| Formula | Case | Theory | Shortest Mo-Ir distance [Å] | Bader charge of the Mo solute [e] | Expansion normal to the boundary, relative to the clean one [Å] |
|---|---|---|---|---|---|
| Mo-doped Σ3 (111)[1-10] coherent twin grain boundary of fcc Ir | substituting for Ir, 3.12 solute atoms per nm² | r²SCAN | 2.70 | 1.21 | 0.01 |